Computed values

crystal	symmetry	functional	density of states within about 0.4 eV of the Fermi level [states/eV per atom]
Sc8CN3S3	R-3m	DFT (PBEsol)	0.365
ZrRuPdGa	I-4m2	DFT-LDA	0.361